{"formula": "ordered MoS0.5SeTe0.5", "sg": "Cm, monoclinic", "case": "sheet, 1L nanosheet", "xc": "r2SCAN+D3(BJ)", "remark": "doubtful", "E_vac − E_VBM [eV]": 5.57}
{"formula": "LiMn3S4F2", "sg": "P-3m1, trigonal", "xc": "HISS", "maximum spin magnetic moment on a single atom [μ_B]": 4.340}
{"formula": "SrCa6Mg2", "sg": "P4/mmm", "case": "La substituting for Ca (site 2 of 3), 1 in 24", "xc": "optPBE-vdW", "remark": "doubtful: it includes the strain energy of another functional's geometry", "energy of substitution [eV]": 0.33}
{"formula": "MnCo intermetallic", "sg": "P-3m1, trigonal", "case": "(10-10)-oriented surface, thickness t = 6.3 Å", "xc": "GGA-PBEsol", "remark": "doubtful", "E_surf [J/m^2]": 3.12}
{"formula": "hafnium niobium molybdenum carbide HfNb2MoC4", "sg": "C2/m, monoclinic", "xc": "r2SCAN-L", "calculated band-gap energy [eV]": 0.00}
{"formula": "WMoIrAg intermetallic", "sg": "Pmm2, orthorhombic", "case": "(010)-oriented surface, thickness t = 11.2 Å", "xc": "GGA-PBEsol", "work function φ [eV]": 5.06}
{"formula": "Sr3PdSn3Bi2 intermetallic", "case": "(10-10) film, about 14 Å thick, orientation given in the ordered crystal's axes, with barium in place of the outermost strontium", "xc": "HSE", "calculated band-gap energy [eV]": 0.00}
{"formula": "GaAlAs2", "sg": "P1", "case": "Ge substituting for As (site 1 of 6), 1 in 12", "xc": "r²SCAN", "remark": "doubtful: it includes the strain energy of another functional's geometry", "energy of substitution [eV]": 1.94}